First-principles data

triclinic ordered GeSe0.25S0.75 [P-1], substitutional Br impurity at the S site, atomically ordered alloy, substitution at the 2i Wyckoff site, 3 neighbouring Ge atoms, average site–Ge distance 2.44 Å by r2SCAN+rVV10 with HSE06 band edges (remark: this method missed its lab check) → highest stable charge 1 e, lowest stable charge -1 e
cubic ordered Ga0.25Al0.75P [P-43m], K interstitial, atomically ordered alloy by DFT-HSE06 (remark: a lower state may be missing; this method missed its lab check) → highest stable charge 1 e, lowest stable charge 0.00 e
zinc-blende GaSb [F-43m], vanadium (V, which isn't a vacancy) on Ga's site by DD-RSH-CAM (remark: this method missed its lab check) → highest stable charge 0.00 e, lowest stable charge -1 e
zinc-blende ZnTe, Pt interstitial by DFT-HSE06 (remark: a lower state may be missing; this method missed its lab check) → highest stable charge 1 e, lowest stable charge 0.00 e
Fe_W+O_Se complex, two substituents on neighbouring sites, in isolated free-standing monolayer 2H-WSe2 by DFT-HSE06 (remark: a charge is only barely stable) → highest stable charge 1 e, lowest stable charge -1 e
orthorhombic Sb2Se3 [Pnma], interstitial Si by r2SCAN+rVV10 with HSE06 band edges (remark: a further charge may be stable; a lower state may be missing) → highest stable charge 4 e, lowest stable charge 0.00 e
Y3Al5O12 garnet, substitutional As impurity at the O site by DD-RSH-CAM (remark: the carriers may be the host's own; a charge may not be stable; a further charge may be stable; this method missed its lab check) → highest stable charge 7 e
cubic ordered Ga0.875Al0.125As [F-43m], substitutional Pt impurity at the Ga site, ordered compound, not a random alloy, Wyckoff site 4a, 4 × As at d_avg = 2.46 Å by r2SCAN with HSE06 band edges (remark: a further charge may be stable) → highest stable charge 0.00 e
3R-molybdenum disulphide [R3m], Ag interstitial by r2SCAN+rVV10 with HSE06 band edges (remark: a lower state may be missing) → highest stable charge 1 e, lowest stable charge 0.00 e
cubic ordered Ga0.75Al0.25P [P-43m], substitutional C impurity at the Al site, atomically ordered alloy by r2SCAN with HSE06 band edges (remark: this method missed its lab check) → highest stable charge 1 e, lowest stable charge -1 e
rock-salt PbSe [Fm-3m], interstitial H by r2SCAN+rVV10 with HSE06 band edges (remark: a charge may not be stable; this method missed its lab check) → highest stable charge 1 e, lowest stable charge -1 e
orthorhombic ordered Mg0.5Zn0.5O [Pmc21], substitutional Cd impurity at the Mg site, atomically ordered alloy by DD-RSH-CAM (remark: a further charge may be stable) → highest stable charge 1 e, lowest stable charge 0.00 e
ferroelectric LiNbO3 [R3c], Gd on Nb's site by r2SCAN with HSE06 band edges (remark: a further charge may be stable) → highest stable charge 4 e, lowest stable charge -2 e
monoclinic BiSbTe3 [P2/m], Al interstitial, atomically ordered alloy by r2SCAN+rVV10 with HSE06 band edges (remark: a lower state may be missing; a further charge may be stable; this method missed its lab check) → highest stable charge 3 e, lowest stable charge 1 e
monoclinic zirconium dioxide, substitutional Er impurity at the Zr site by DD-RSH-CAM (remark: a charge may not be stable; a further charge may be stable; this method missed its lab check) → highest stable charge 2 e
α-arsenic selenide, substitutional Bi impurity at the Se site, 4e site, 2-fold As coordination, ⟨d⟩ = 2.45 Å by DFT-HSE06 (remark: a charge may not be stable; a further charge may be stable; not checked against measurements) → highest stable charge 3 e